[transition-state theory on PBEsol] single Ir adatom at an A-type step on Ir(111) with Ru in every other edge site (remark: the same calculation in r2SCAN+rVV10 missed its lab check on barriers; the added element's arrangement is assumed): per-path rate constant for hopping along the foot of the step at 25 °C = 6.4e-10 s⁻¹, per-path rate constant for hopping along the foot of the step at 100 °C = 1.6e-05 s⁻¹, per-path rate constant for hopping along the foot of the step at 250 °C = 1.6 s⁻¹, per-path rate constant for hopping along the foot of the step at 400 °C = 970 s⁻¹
[transition-state theory on r2SCAN+rVV10 with PBEsol's prefactor] single Rh adatom at a B-type step on Rh(111) with 50% Co in the edge row, at every other site (remark: this method missed its lab check on barriers; the added element's arrangement is assumed): per-path rate constant for hopping along the foot of the step at 25 °C = 71 s⁻¹, per-path rate constant for hopping along the foot of the step at 100 °C = 8200 s⁻¹, per-path rate constant for hopping along the foot of the step at 250 °C = 1.8e+06 s⁻¹, per-path rate constant for hopping along the foot of the step at 400 °C = 3.7e+07 s⁻¹
[transition-state theory on PBEsol with r2SCAN+rVV10's prefactor] Sb/Mo(110), single adatom at a close-packed step (remark: the same calculation in r2SCAN+rVV10 missed its lab check on barriers): per-path rate constant for hopping along the foot of the step at 25 °C = 9800 s⁻¹, per-path rate constant for hopping along the foot of the step at 100 °C = 450000 s⁻¹, per-path rate constant for hopping along the foot of the step at 250 °C = 3.5e+07 s⁻¹, per-path rate constant for hopping along the foot of the step at 400 °C = 3.9e+08 s⁻¹
[transition-state theory on PBEsol with r2SCAN+rVV10's prefactor] single Cu adatom at a B-type step on Cu(111) with 50% Ge in the edge row, at every other site (remark: the same calculation in r2SCAN+rVV10 missed its lab check on barriers; the added element's arrangement is assumed): per-path rate constant for hopping along the foot of the step at 25 °C = 280000 s⁻¹, per-path rate constant for hopping along the foot of the step at 100 °C = 7e+06 s⁻¹, per-path rate constant for hopping along the foot of the step at 250 °C = 2.8e+08 s⁻¹, per-path rate constant for hopping along the foot of the step at 400 °C = 2.1e+09 s⁻¹